Relaxed structures from a DFT study of B at the Σ19 (331)[1-10] symmetric tilt grain boundary in fcc Cu

They can include metastable forms and reference structures, such as a clean host or a free molecule. Learned potentials proposed many of the starting structures, and made any amorphous part.

A periodic cell (BCu224), relaxed in r2SCAN with the first 40 atoms held:
225
Lattice="10.1135 0 0 5.0567 11.0209 0 0 0 23.4153" pbc="T T T"
Cu 6.321 10.588 0.041
Cu 8.849 10.588 0.041
Cu 11.377 10.588 0.041
Cu 13.906 10.588 0.041
Cu 3.793 7.366 0.924
Cu 6.321 7.366 0.924
Cu 8.849 7.366 0.924
Cu 11.377 7.366 0.924
Cu 2.528 1.456 1.102
Cu 5.057 1.456 1.102
Cu 7.585 1.456 1.102
Cu 10.113 1.456 1.102
Cu 3.793 3.481 1.735
Cu 6.321 3.481 1.735
Cu 8.849 3.481 1.735
Cu 11.377 3.481 1.735
Cu 5.057 9.271 1.764
Cu 7.585 9.271 1.764
Cu 10.113 9.271 1.764
Cu 12.641 9.271 1.764
Cu 2.528 3.761 21.651
Cu 5.057 3.761 21.651
Cu 7.585 3.761 21.651
Cu 10.113 3.761 21.651
Cu 6.321 8.992 21.681
Cu 8.849 8.992 21.681
Cu 11.377 8.992 21.681
Cu 13.906 8.992 21.681
Cu 5.057 6.966 22.313
Cu 7.585 6.966 22.313
Cu 10.113 6.966 22.313
Cu 12.641 6.966 22.313
Cu 1.264 1.856 22.492
Cu 3.793 1.856 22.492
Cu 6.321 1.856 22.492
Cu 8.849 1.856 22.492
Cu 3.793 5.078 23.374
Cu 6.321 5.078 23.374
Cu 8.849 5.078 23.374
Cu 11.377 5.078 23.374
Cu 5.056 5.629 2.308
Cu 7.583 5.63 2.31
Cu 10.112 5.63 2.307
Cu 12.641 5.629 2.307
Cu 1.263 0.127 2.711
Cu 3.791 0.13 2.716
Cu 6.319 0.13 2.717
Cu 8.848 0.127 2.711
Cu 3.79 7.699 3.336
Cu 6.319 7.699 3.336
Cu 8.847 7.7 3.337
Cu 11.375 7.7 3.337
Cu 2.526 2.155 3.479
Cu 5.055 2.156 3.485
Cu 7.584 2.155 3.479
Cu 10.112 2.154 3.475
Cu 3.792 4.246 4.113
Cu 6.318 4.247 4.114
Cu 8.847 4.247 4.108
Cu 11.377 4.247 4.108
Cu 5.055 9.691 4.28
Cu 7.583 9.691 4.281
Cu 10.111 9.694 4.283
Cu 12.64 9.691 4.282
Cu 5.055 6.26 4.914
Cu 7.583 6.26 4.914
Cu 10.112 6.258 4.912
Cu 12.641 6.26 4.913
Cu 1.263 0.686 5.133
Cu 3.789 0.69 5.144
Cu 6.321 0.69 5.145
Cu 8.847 0.687 5.133
Cu 2.527 2.756 5.841
Cu 7.583 2.755 5.842
Cu 10.111 2.756 5.832
Cu 3.791 8.261 5.849
Cu 6.318 8.261 5.849
Cu 5.055 2.752 5.855
Cu 8.849 8.26 5.852
Cu 11.374 8.26 5.851
Cu 8.844 4.819 6.55
Cu 11.379 4.819 6.55
Cu 3.793 4.818 6.556
Cu 6.317 4.817 6.556
Cu 5.054 10.263 6.78
Cu 7.584 10.261 6.784
Cu 10.111 10.266 6.789
Cu 12.637 10.261 6.784
Cu 5.055 6.834 7.421
Cu 7.58 6.833 7.419
Cu 10.112 6.828 7.418
Cu 12.643 6.834 7.419
Cu 1.265 1.262 7.56
Cu 3.789 1.26 7.586
Cu 6.319 1.26 7.586
Cu 8.842 1.263 7.559
Cu 2.532 3.354 8.21
Cu 5.055 3.354 8.221
Cu 7.578 3.353 8.21
Cu 10.111 3.36 8.185
Cu 6.321 8.82 8.367
Cu 8.85 8.814 8.367
Cu 11.374 8.815 8.367
Cu 13.903 8.821 8.367
Cu 3.794 5.382 8.987
Cu 6.315 5.381 8.987
Cu 8.844 5.378 8.981
Cu 11.379 5.379 8.982
Cu 5.053 10.872 9.345
Cu 7.588 10.886 9.379
Cu 10.109 10.885 9.388
Cu 12.631 10.887 9.379
Cu 1.277 2.015 9.924
Cu 8.83 2.013 9.924
Cu 7.579 7.252 9.948
Cu 12.64 7.252 9.949
Cu 3.795 2.012 9.961
Cu 6.31 2.012 9.962
Cu 10.109 7.241 9.955
Cu 5.053 7.263 9.952
Cu 5.052 4.04 10.605
Cu 2.543 4.052 10.597
Cu 7.563 4.052 10.596
Cu 10.11 4.057 10.582
Cu 6.316 9.174 10.783
Cu 8.842 9.157 10.781
Cu 11.37 9.157 10.781
Cu 13.897 9.175 10.783
B 10.113 2.196 11.59
Cu 3.794 0.419 11.748
Cu 6.319 0.419 11.749
Cu 3.79 5.932 11.671
Cu 6.313 5.931 11.67
Cu 8.839 5.925 11.673
Cu 11.377 5.926 11.673
Cu 1.26 0.454 11.769
Cu 8.851 0.454 11.772
Cu 3.797 3.648 12.64
Cu 6.316 3.648 12.639
Cu 8.844 3.613 12.629
Cu 11.382 3.614 12.631
Cu 10.11 9.544 12.81
Cu 5.053 9.551 12.817
Cu 7.578 9.557 12.808
Cu 12.642 9.556 12.809
Cu 3.789 7.527 13.449
Cu 6.319 7.527 13.447
Cu 8.844 7.524 13.444
Cu 11.375 7.523 13.446
Cu 2.553 1.732 13.514
Cu 5.056 1.735 13.476
Cu 7.56 1.733 13.513
Cu 10.113 1.726 13.589
Cu 2.523 5.37 14.015
Cu 5.055 5.387 14.032
Cu 7.587 5.369 14.015
Cu 10.111 5.375 14.023
Cu 8.852 10.867 14.431
Cu 11.373 10.867 14.43
Cu 6.325 10.857 14.453
Cu 13.899 10.857 14.452
Cu 3.793 3.316 15.056
Cu 6.318 3.316 15.055
Cu 8.842 3.322 15.073
Cu 11.384 3.323 15.075
Cu 5.056 8.842 15.203
Cu 7.588 8.843 15.196
Cu 10.112 8.846 15.194
Cu 12.637 8.842 15.197
Cu 3.789 6.76 15.831
Cu 6.322 6.76 15.828
Cu 8.848 6.756 15.825
Cu 11.376 6.756 15.827
Cu 2.525 1.311 16.006
Cu 5.055 1.315 15.994
Cu 7.586 1.312 16.005
Cu 10.112 1.304 16.03
Cu 2.53 4.754 16.642
Cu 5.056 4.751 16.633
Cu 7.582 4.754 16.64
Cu 10.113 4.755 16.645
Cu 6.321 10.308 16.87
Cu 8.848 10.317 16.859
Cu 11.376 10.317 16.858
Cu 13.902 10.308 16.87
Cu 1.264 2.748 17.577
Cu 3.791 2.746 17.566
Cu 6.32 2.747 17.565
Cu 8.847 2.748 17.576
Cu 5.056 8.251 17.569
Cu 7.586 8.254 17.566
Cu 10.112 8.255 17.562
Cu 12.638 8.253 17.566
Cu 3.793 6.196 18.276
Cu 6.318 6.196 18.275
Cu 8.848 6.198 18.276
Cu 11.377 6.198 18.276
Cu 2.526 0.742 18.503
Cu 5.056 0.743 18.499
Cu 7.584 0.743 18.503
Cu 10.111 0.738 18.514
Cu 2.529 4.18 19.139
Cu 5.056 4.179 19.135
Cu 7.583 4.181 19.137
Cu 10.113 4.183 19.139
Cu 6.319 9.748 19.305
Cu 13.903 9.748 19.305
Cu 8.848 9.75 19.301
Cu 11.375 9.751 19.301
Cu 5.055 7.661 19.937
Cu 7.583 7.663 19.935
Cu 10.112 7.664 19.933
Cu 12.641 7.662 19.935
Cu 1.264 2.187 20.081
Cu 3.793 2.186 20.078
Cu 6.32 2.186 20.078
Cu 8.848 2.188 20.081
Cu 3.792 5.638 20.703
Cu 6.321 5.638 20.702
Cu 8.849 5.64 20.702
Cu 11.377 5.64 20.702
Cu 2.527 0.118 21.101
Cu 5.056 0.118 21.106
Cu 7.585 0.118 21.102
Cu 10.113 0.118 21.108

A periodic cell (BCu224), relaxed in r2SCAN with the first 40 atoms held:
225
Lattice="10.1135 0 0 5.0567 11.0209 0 0 0 23.4153" pbc="T T T"
Cu 6.321 10.588 0.041
Cu 8.849 10.588 0.041
Cu 11.377 10.588 0.041
Cu 13.906 10.588 0.041
Cu 3.793 7.366 0.924
Cu 6.321 7.366 0.924
Cu 8.849 7.366 0.924
Cu 11.377 7.366 0.924
Cu 2.528 1.456 1.102
Cu 5.057 1.456 1.102
Cu 7.585 1.456 1.102
Cu 10.113 1.456 1.102
Cu 3.793 3.481 1.735
Cu 6.321 3.481 1.735
Cu 8.849 3.481 1.735
Cu 11.377 3.481 1.735
Cu 5.057 9.271 1.764
Cu 7.585 9.271 1.764
Cu 10.113 9.271 1.764
Cu 12.641 9.271 1.764
Cu 2.528 3.761 21.651
Cu 5.057 3.761 21.651
Cu 7.585 3.761 21.651
Cu 10.113 3.761 21.651
Cu 6.321 8.992 21.681
Cu 8.849 8.992 21.681
Cu 11.377 8.992 21.681
Cu 13.906 8.992 21.681
Cu 5.057 6.966 22.313
Cu 7.585 6.966 22.313
Cu 10.113 6.966 22.313
Cu 12.641 6.966 22.313
Cu 1.264 1.856 22.492
Cu 3.793 1.856 22.492
Cu 6.321 1.856 22.492
Cu 8.849 1.856 22.492
Cu 3.793 5.078 23.374
Cu 6.321 5.078 23.374
Cu 8.849 5.078 23.374
Cu 11.377 5.078 23.374
Cu 5.057 5.618 2.311
Cu 7.583 5.619 2.31
Cu 10.111 5.622 2.298
Cu 12.643 5.622 2.299
Cu 1.262 0.117 2.703
Cu 3.791 0.119 2.706
Cu 6.319 0.121 2.707
Cu 8.847 0.119 2.706
Cu 3.796 7.678 3.328
Cu 6.319 7.673 3.333
Cu 8.842 7.679 3.328
Cu 11.376 7.683 3.323
Cu 2.528 2.13 3.471
Cu 5.057 2.137 3.479
Cu 7.584 2.137 3.479
Cu 10.111 2.13 3.471
Cu 3.791 4.211 4.108
Cu 6.321 4.213 4.119
Cu 8.85 4.211 4.107
Cu 11.376 4.209 4.066
Cu 5.056 9.666 4.264
Cu 7.582 9.666 4.263
Cu 10.111 9.668 4.263
Cu 12.641 9.668 4.264
Cu 5.057 6.215 4.91
Cu 7.584 6.215 4.909
Cu 10.11 6.221 4.877
Cu 12.645 6.22 4.878
Cu 1.264 0.647 5.124
Cu 3.795 0.652 5.126
Cu 6.32 0.657 5.128
Cu 8.845 0.652 5.126
Cu 2.53 2.688 5.832
Cu 10.109 2.687 5.832
Cu 3.796 8.222 5.823
Cu 6.32 8.219 5.83
Cu 8.844 8.221 5.822
Cu 11.377 8.22 5.815
Cu 5.056 2.702 5.855
Cu 7.582 2.703 5.854
Cu 11.376 4.732 6.45
Cu 3.787 4.748 6.545
Cu 8.851 4.748 6.543
Cu 6.319 4.752 6.571
Cu 5.051 10.217 6.751
Cu 7.589 10.217 6.751
Cu 10.116 10.215 6.751
Cu 12.637 10.215 6.752
Cu 10.102 6.766 7.348
Cu 5.062 6.765 7.389
Cu 7.579 6.765 7.388
Cu 12.653 6.767 7.35
Cu 1.263 1.177 7.568
Cu 3.799 1.177 7.574
Cu 6.32 1.185 7.575
Cu 8.841 1.177 7.575
Cu 2.547 3.243 8.191
Cu 10.093 3.242 8.19
Cu 5.064 3.268 8.232
Cu 7.576 3.268 8.231
Cu 6.321 8.806 8.319
Cu 8.861 8.779 8.327
Cu 11.378 8.772 8.317
Cu 13.895 8.78 8.328
Cu 11.378 5.222 8.774
Cu 3.831 5.276 8.969
Cu 6.32 5.288 9.037
Cu 8.809 5.276 8.966
Cu 5.056 10.812 9.391
Cu 7.586 10.811 9.39
Cu 10.112 10.795 9.382
Cu 12.643 10.794 9.384
Cu 10.127 7.148 9.818
Cu 12.629 7.148 9.82
Cu 5.057 7.232 9.807
Cu 7.583 7.232 9.806
Cu 1.263 1.946 9.937
Cu 3.785 1.921 9.947
Cu 6.319 1.895 9.946
Cu 8.853 1.923 9.95
Cu 5.061 3.894 10.638
Cu 7.576 3.895 10.638
Cu 2.549 3.972 10.597
Cu 10.088 3.974 10.596
B 11.378 5.619 10.708
Cu 8.861 9.042 10.776
Cu 13.891 9.042 10.778
Cu 6.319 9.069 10.777
Cu 11.375 9.059 10.764
Cu 3.802 0.347 11.735
Cu 6.325 0.335 11.747
Cu 8.849 0.347 11.736
Cu 1.269 0.369 11.726
Cu 5.092 6.052 11.878
Cu 7.551 6.052 11.878
Cu 9.988 6.14 12.023
Cu 12.766 6.136 12.025
Cu 3.804 3.989 12.715
Cu 6.321 3.985 12.716
Cu 8.837 3.99 12.714
Cu 11.376 4.068 12.684
Cu 5.062 9.518 12.799
Cu 7.584 9.518 12.798
Cu 10.113 9.483 12.809
Cu 12.644 9.483 12.809
Cu 2.525 1.94 13.281
Cu 5.059 1.914 13.303
Cu 7.586 1.913 13.303
Cu 10.12 1.941 13.281
Cu 6.322 7.507 13.487
Cu 3.838 7.526 13.562
Cu 8.805 7.526 13.563
Cu 11.378 7.501 13.572
Cu 5.058 5.445 14.309
Cu 7.585 5.445 14.309
Cu 6.322 11.018 14.302
Cu 8.849 11.005 14.307
Cu 11.379 10.989 14.312
Cu 13.909 11.004 14.307
Cu 2.54 5.438 14.366
Cu 10.104 5.439 14.365
Cu 11.38 3.332 15.045
Cu 3.796 3.325 15.068
Cu 6.323 3.33 15.067
Cu 8.851 3.325 15.066
Cu 5.07 8.97 15.196
Cu 7.575 8.97 15.195
Cu 10.111 8.956 15.204
Cu 12.648 8.956 15.204
Cu 2.53 1.357 15.93
Cu 5.06 1.352 15.931
Cu 7.585 1.351 15.931
Cu 10.114 1.356 15.93
Cu 6.322 6.892 15.931
Cu 3.799 6.891 15.965
Cu 8.845 6.891 15.965
Cu 11.379 6.886 15.977
Cu 2.528 4.774 16.723
Cu 5.057 4.786 16.7
Cu 7.587 4.785 16.7
Cu 10.115 4.775 16.722
Cu 6.322 10.405 16.826
Cu 8.85 10.397 16.822
Cu 11.378 10.394 16.825
Cu 13.908 10.396 16.823
Cu 1.265 2.744 17.557
Cu 3.795 2.747 17.558
Cu 8.848 2.747 17.558
Cu 6.321 2.75 17.558
Cu 5.06 8.357 17.599
Cu 7.582 8.357 17.599
Cu 10.113 8.356 17.609
Cu 12.643 8.357 17.61
Cu 3.792 6.245 18.325
Cu 6.321 6.249 18.311
Cu 8.849 6.245 18.325
Cu 11.377 6.244 18.333
Cu 2.53 0.768 18.486
Cu 5.057 0.768 18.484
Cu 7.585 0.767 18.483
Cu 10.111 0.768 18.486
Cu 5.057 4.187 19.142
Cu 7.585 4.187 19.143
Cu 2.528 4.181 19.151
Cu 10.113 4.181 19.151
Cu 6.321 9.799 19.312
Cu 8.848 9.798 19.313
Cu 11.378 9.8 19.316
Cu 13.907 9.798 19.313
Cu 5.055 7.695 19.949
Cu 7.582 7.694 19.949
Cu 10.11 7.695 19.953
Cu 12.64 7.695 19.953
Cu 1.264 2.185 20.079
Cu 3.793 2.188 20.078
Cu 6.32 2.188 20.078
Cu 8.847 2.188 20.079
Cu 3.792 5.645 20.711
Cu 6.32 5.646 20.707
Cu 8.848 5.646 20.712
Cu 11.377 5.644 20.715
Cu 2.529 0.125 21.117
Cu 5.057 0.126 21.116
Cu 7.587 0.126 21.116
Cu 10.114 0.126 21.116

A periodic cell (BCu224), relaxed in r2SCAN with the first 40 atoms held:
225
Lattice="10.1135 0 0 5.0567 11.0209 0 0 0 23.4153" pbc="T T T"
Cu 6.321 10.588 0.041
Cu 8.849 10.588 0.041
Cu 11.377 10.588 0.041
Cu 13.906 10.588 0.041
Cu 3.793 7.366 0.924
Cu 6.321 7.366 0.924
Cu 8.849 7.366 0.924
Cu 11.377 7.366 0.924
Cu 2.528 1.456 1.102
Cu 5.057 1.456 1.102
Cu 7.585 1.456 1.102
Cu 10.113 1.456 1.102
Cu 3.793 3.481 1.735
Cu 6.321 3.481 1.735
Cu 8.849 3.481 1.735
Cu 11.377 3.481 1.735
Cu 5.057 9.271 1.764
Cu 7.585 9.271 1.764
Cu 10.113 9.271 1.764
Cu 12.641 9.271 1.764
Cu 2.528 3.761 21.651
Cu 5.057 3.761 21.651
Cu 7.585 3.761 21.651
Cu 10.113 3.761 21.651
Cu 6.321 8.992 21.681
Cu 8.849 8.992 21.681
Cu 11.377 8.992 21.681
Cu 13.906 8.992 21.681
Cu 5.057 6.966 22.313
Cu 7.585 6.966 22.313
Cu 10.113 6.966 22.313
Cu 12.641 6.966 22.313
Cu 1.264 1.856 22.492
Cu 3.793 1.856 22.492
Cu 6.321 1.856 22.492
Cu 8.849 1.856 22.492
Cu 3.793 5.078 23.374
Cu 6.321 5.078 23.374
Cu 8.849 5.078 23.374
Cu 11.377 5.078 23.374
Cu 5.043 5.624 2.303
Cu 7.573 5.626 2.304
Cu 10.101 5.626 2.309
Cu 12.629 5.623 2.307
Cu 1.254 0.119 2.708
Cu 3.779 0.121 2.722
Cu 6.307 0.121 2.715
Cu 8.837 0.12 2.699
Cu 3.759 7.679 3.33
Cu 6.292 7.684 3.335
Cu 8.82 7.69 3.337
Cu 11.346 7.686 3.337
Cu 2.509 2.142 3.482
Cu 5.032 2.14 3.486
Cu 7.56 2.144 3.466
Cu 10.093 2.144 3.466
Cu 3.756 4.225 4.112
Cu 6.28 4.231 4.1
Cu 8.812 4.233 4.098
Cu 11.344 4.228 4.11
Cu 5.018 9.662 4.257
Cu 7.546 9.671 4.288
Cu 10.077 9.675 4.284
Cu 12.604 9.672 4.275
Cu 5.009 6.233 4.904
Cu 7.539 6.237 4.905
Cu 10.068 6.238 4.916
Cu 12.592 6.232 4.91
Cu 1.219 0.661 5.119
Cu 6.271 0.667 5.14
Cu 8.799 0.669 5.097
Cu 3.738 0.657 5.163
Cu 7.51 2.739 5.813
Cu 10.054 2.736 5.816
Cu 13.844 8.219 5.829
Cu 2.471 2.721 5.851
Cu 4.987 2.716 5.856
Cu 6.263 8.233 5.856
Cu 8.796 8.238 5.855
Cu 11.322 8.235 5.852
Cu 6.243 4.778 6.536
Cu 8.781 4.776 6.536
Cu 3.719 4.775 6.552
Cu 11.309 4.778 6.557
Cu 4.984 10.216 6.712
Cu 7.502 10.213 6.817
Cu 10.041 10.23 6.791
Cu 12.572 10.24 6.768
Cu 4.988 6.785 7.4
Cu 7.519 6.79 7.392
Cu 10.045 6.795 7.421
Cu 12.566 6.783 7.414
Cu 1.194 1.225 7.523
Cu 8.73 1.273 7.475
Cu 3.69 1.185 7.626
Cu 6.215 1.226 7.58
Cu 2.43 3.281 8.23
Cu 4.942 3.296 8.226
Cu 7.469 3.314 8.19
Cu 10.036 3.28 8.198
Cu 13.809 8.759 8.314
Cu 6.231 8.781 8.446
Cu 8.774 8.803 8.392
Cu 11.301 8.792 8.363
Cu 8.823 5.272 8.948
Cu 3.701 5.306 8.976
Cu 6.249 5.308 8.955
Cu 11.324 5.31 8.993
Cu 14.98 10.896 9.083
Cu 12.513 10.862 9.336
Cu 9.994 10.83 9.413
Cu 7.397 10.733 9.636
Cu 7.616 7.117 9.827
Cu 1.097 1.903 9.942
Cu 8.675 1.991 9.889
Cu 4.963 7.152 9.879
Cu 10.102 7.194 9.914
Cu 12.597 7.23 9.938
Cu 3.642 1.942 9.984
Cu 6.17 1.981 9.966
Cu 2.469 3.967 10.617
Cu 4.998 4.021 10.612
Cu 7.53 4.022 10.599
Cu 10.065 3.969 10.608
Cu 13.975 9.184 10.722
Cu 11.4 9.131 10.791
Cu 8.882 9.024 10.857
B 5.566 10.421 10.866
Cu 6.412 8.607 11.097
Cu 6.252 5.975 11.65
Cu 6.505 0.433 11.744
Cu 9.043 0.52 11.733
Cu 3.696 5.92 11.669
Cu 8.786 5.928 11.658
Cu 11.3 5.889 11.662
Cu 4.003 0.426 11.781
Cu 1.556 0.683 11.949
Cu 6.358 3.707 12.65
Cu 11.422 3.634 12.669
Cu 3.841 3.684 12.668
Cu 8.881 3.677 12.654
Cu 10.233 9.574 12.829
Cu 12.756 9.582 12.791
Cu 5.169 9.67 12.822
Cu 7.705 9.635 12.856
Cu 11.506 7.535 13.405
Cu 3.93 7.564 13.413
Cu 8.96 7.555 13.418
Cu 5.17 1.778 13.489
Cu 7.667 1.773 13.476
Cu 6.44 7.564 13.458
Cu 2.688 1.831 13.645
Cu 10.181 1.792 13.571
Cu 2.594 5.406 14.037
Cu 5.124 5.421 14.041
Cu 7.65 5.414 14.04
Cu 10.176 5.405 14.028
Cu 11.477 10.905 14.428
Cu 13.984 10.911 14.448
Cu 6.423 10.936 14.489
Cu 8.962 10.911 14.459
Cu 6.4 3.349 15.064
Cu 8.915 3.348 15.076
Cu 3.894 3.375 15.104
Cu 11.45 3.355 15.101
Cu 5.144 8.89 15.188
Cu 7.674 8.883 15.205
Cu 10.205 8.866 15.189
Cu 12.73 8.869 15.172
Cu 3.862 6.794 15.819
Cu 6.389 6.799 15.835
Cu 8.915 6.792 15.821
Cu 11.444 6.786 15.816
Cu 5.131 1.348 16.006
Cu 7.652 1.346 16.003
Cu 10.177 1.341 16.042
Cu 2.606 1.341 16.064
Cu 7.645 4.785 16.644
Cu 10.169 4.787 16.65
Cu 2.59 4.79 16.654
Cu 5.128 4.795 16.657
Cu 11.438 10.337 16.85
Cu 6.379 10.334 16.884
Cu 8.913 10.335 16.87
Cu 13.961 10.336 16.862
Cu 1.314 2.775 17.593
Cu 3.85 2.778 17.588
Cu 6.373 2.774 17.573
Cu 8.896 2.773 17.581
Cu 5.104 8.276 17.565
Cu 7.635 8.276 17.57
Cu 10.163 8.274 17.562
Cu 12.689 8.275 17.553
Cu 3.834 6.222 18.278
Cu 6.366 6.223 18.285
Cu 8.889 6.22 18.277
Cu 11.417 6.221 18.277
Cu 2.568 0.756 18.524
Cu 5.097 0.759 18.502
Cu 7.621 0.759 18.499
Cu 10.15 0.756 18.516
Cu 2.562 4.202 19.145
Cu 5.092 4.201 19.144
Cu 7.617 4.2 19.141
Cu 10.144 4.202 19.144
Cu 6.349 9.76 19.311
Cu 8.88 9.761 19.306
Cu 11.406 9.763 19.298
Cu 13.933 9.762 19.301
Cu 5.074 7.673 19.937
Cu 7.603 7.674 19.938
Cu 10.131 7.674 19.934
Cu 12.66 7.676 19.932
Cu 1.288 2.201 20.085
Cu 3.819 2.2 20.083
Cu 6.346 2.197 20.079
Cu 8.871 2.198 20.081
Cu 3.803 5.647 20.705
Cu 6.331 5.646 20.707
Cu 8.859 5.647 20.705
Cu 11.388 5.647 20.705
Cu 2.538 0.122 21.109
Cu 5.067 0.123 21.104
Cu 7.595 0.121 21.103
Cu 10.122 0.122 21.108

A periodic cell (BCu223), relaxed in r2SCAN with the first 40 atoms held:
224
Lattice="10.1135 0 0 5.0567 11.0209 0 0 0 23.4153" pbc="T T T"
Cu 6.321 10.588 0.041
Cu 8.849 10.588 0.041
Cu 11.377 10.588 0.041
Cu 13.906 10.588 0.041
Cu 3.793 7.366 0.924
Cu 6.321 7.366 0.924
Cu 8.849 7.366 0.924
Cu 11.377 7.366 0.924
Cu 2.528 1.456 1.102
Cu 5.057 1.456 1.102
Cu 7.585 1.456 1.102
Cu 10.113 1.456 1.102
Cu 3.793 3.481 1.735
Cu 6.321 3.481 1.735
Cu 8.849 3.481 1.735
Cu 11.377 3.481 1.735
Cu 5.057 9.271 1.764
Cu 7.585 9.271 1.764
Cu 10.113 9.271 1.764
Cu 12.641 9.271 1.764
Cu 2.528 3.761 21.651
Cu 5.057 3.761 21.651
Cu 7.585 3.761 21.651
Cu 10.113 3.761 21.651
Cu 6.321 8.992 21.681
Cu 8.849 8.992 21.681
Cu 11.377 8.992 21.681
Cu 13.906 8.992 21.681
Cu 5.057 6.966 22.313
Cu 7.585 6.966 22.313
Cu 10.113 6.966 22.313
Cu 12.641 6.966 22.313
Cu 1.264 1.856 22.492
Cu 3.793 1.856 22.492
Cu 6.321 1.856 22.492
Cu 8.849 1.856 22.492
Cu 3.793 5.078 23.374
Cu 6.321 5.078 23.374
Cu 8.849 5.078 23.374
Cu 11.377 5.078 23.374
Cu 5.056 5.635 2.314
Cu 7.585 5.635 2.314
Cu 10.113 5.636 2.319
Cu 12.641 5.636 2.318
Cu 1.262 0.139 2.718
Cu 3.792 0.139 2.722
Cu 6.319 0.137 2.727
Cu 8.846 0.137 2.722
Cu 3.788 7.71 3.345
Cu 6.318 7.71 3.344
Cu 8.849 7.71 3.346
Cu 11.375 7.712 3.355
Cu 2.527 2.178 3.488
Cu 5.055 2.174 3.49
Cu 7.583 2.173 3.491
Cu 10.11 2.177 3.489
Cu 3.79 4.272 4.128
Cu 6.319 4.267 4.121
Cu 8.848 4.272 4.128
Cu 11.376 4.276 4.135
Cu 5.054 9.712 4.288
Cu 7.583 9.712 4.288
Cu 10.113 9.71 4.3
Cu 12.637 9.71 4.3
Cu 5.054 6.279 4.932
Cu 7.584 6.279 4.93
Cu 10.115 6.288 4.95
Cu 12.638 6.289 4.952
Cu 1.262 0.731 5.139
Cu 3.793 0.723 5.15
Cu 6.319 0.722 5.162
Cu 8.843 0.722 5.152
Cu 2.528 2.808 5.861
Cu 5.054 2.797 5.864
Cu 7.584 2.796 5.865
Cu 10.109 2.807 5.862
Cu 6.319 8.283 5.86
Cu 8.847 8.283 5.862
Cu 11.375 8.301 5.907
Cu 13.904 8.284 5.864
Cu 3.785 4.868 6.6
Cu 6.319 4.85 6.579
Cu 8.852 4.866 6.597
Cu 11.376 4.878 6.616
Cu 5.056 10.313 6.775
Cu 7.58 10.314 6.775
Cu 10.116 10.301 6.812
Cu 12.631 10.3 6.816
Cu 5.054 6.856 7.447
Cu 7.584 6.855 7.445
Cu 10.121 6.897 7.489
Cu 12.63 6.901 7.493
Cu 1.263 1.339 7.562
Cu 3.798 1.32 7.584
Cu 6.32 1.318 7.609
Cu 8.839 1.317 7.587
Cu 2.523 3.422 8.247
Cu 5.051 3.411 8.245
Cu 7.59 3.409 8.245
Cu 10.118 3.42 8.248
Cu 6.318 8.85 8.348
Cu 8.826 8.846 8.333
Cu 13.922 8.847 8.338
Cu 11.374 8.898 8.52
Cu 6.321 5.434 9.025
Cu 3.757 5.482 9.064
Cu 8.883 5.475 9.059
Cu 11.381 5.51 9.101
Cu 5.066 10.978 9.311
Cu 7.579 10.975 9.315
Cu 10.133 10.932 9.399
Cu 12.621 10.917 9.419
Cu 1.265 2.041 9.978
Cu 3.799 2.042 9.975
Cu 8.842 2.038 9.979
Cu 6.321 2.054 10.02
Cu 5.052 7.315 9.998
Cu 7.594 7.314 9.998
Cu 10.157 7.448 10.16
Cu 12.587 7.481 10.186
Cu 2.526 4.045 10.616
Cu 10.113 4.045 10.615
Cu 5.049 4.075 10.606
Cu 7.589 4.073 10.607
B 11.301 9.361 10.638
Cu 6.336 9.269 10.715
Cu 8.805 9.319 10.677
Cu 13.997 9.323 10.677
Cu 6.312 0.27 11.665
Cu 3.781 5.919 11.675
Cu 6.319 5.933 11.675
Cu 8.854 5.916 11.679
Cu 11.376 5.868 11.714
Cu 1.258 0.44 11.778
Cu 8.853 0.449 11.78
Cu 3.772 0.454 11.775
Cu 3.797 3.604 12.625
Cu 6.321 3.633 12.618
Cu 8.847 3.604 12.626
Cu 11.378 3.574 12.631
Cu 10.158 9.364 12.604
Cu 12.586 9.353 12.57
Cu 5.054 9.476 12.77
Cu 7.593 9.476 12.768
Cu 5.08 1.708 13.442
Cu 7.557 1.709 13.442
Cu 2.538 1.712 13.509
Cu 10.101 1.712 13.509
Cu 11.375 7.423 13.502
Cu 3.797 7.474 13.466
Cu 6.32 7.483 13.477
Cu 8.84 7.47 13.471
Cu 2.532 5.315 14.043
Cu 5.057 5.338 14.032
Cu 7.583 5.336 14.032
Cu 10.109 5.314 14.044
Cu 8.883 10.804 14.337
Cu 11.379 10.78 14.289
Cu 13.87 10.801 14.331
Cu 6.321 10.825 14.389
Cu 3.801 3.273 15.049
Cu 6.32 3.281 15.039
Cu 8.839 3.272 15.05
Cu 11.377 3.27 15.062
Cu 10.116 8.82 15.143
Cu 12.639 8.82 15.136
Cu 5.054 8.829 15.184
Cu 7.588 8.829 15.184
Cu 3.792 6.737 15.834
Cu 6.32 6.74 15.838
Cu 8.849 6.735 15.837
Cu 5.065 1.258 15.936
Cu 7.576 1.258 15.935
Cu 11.377 6.732 15.853
Cu 2.536 1.258 15.972
Cu 10.103 1.257 15.971
Cu 2.53 4.718 16.634
Cu 5.057 4.724 16.629
Cu 7.583 4.724 16.63
Cu 10.11 4.717 16.635
Cu 6.32 10.29 16.844
Cu 8.854 10.29 16.823
Cu 11.377 10.288 16.799
Cu 13.899 10.289 16.82
Cu 3.798 2.707 17.544
Cu 6.32 2.709 17.536
Cu 8.842 2.707 17.544
Cu 10.113 8.242 17.544
Cu 12.641 8.242 17.541
Cu 1.263 2.706 17.551
Cu 5.055 8.24 17.56
Cu 7.586 8.24 17.56
Cu 3.791 6.179 18.271
Cu 6.32 6.178 18.272
Cu 8.849 6.178 18.273
Cu 11.377 6.177 18.275
Cu 2.53 0.719 18.486
Cu 5.058 0.718 18.469
Cu 7.582 0.718 18.468
Cu 10.11 0.719 18.484
Cu 2.529 4.154 19.126
Cu 5.057 4.156 19.123
Cu 7.583 4.155 19.124
Cu 10.112 4.153 19.126
Cu 6.32 9.739 19.297
Cu 8.85 9.739 19.289
Cu 11.377 9.739 19.279
Cu 13.904 9.738 19.287
Cu 5.055 7.655 19.932
Cu 7.585 7.655 19.932
Cu 10.112 7.658 19.926
Cu 12.64 7.658 19.924
Cu 1.263 2.168 20.072
Cu 3.795 2.167 20.069
Cu 6.321 2.167 20.065
Cu 8.846 2.167 20.068
Cu 3.791 5.632 20.694
Cu 6.32 5.631 20.695
Cu 8.848 5.631 20.695
Cu 11.377 5.632 20.695
Cu 2.529 0.113 21.101
Cu 5.057 0.113 21.095
Cu 7.584 0.113 21.094
Cu 10.112 0.113 21.099
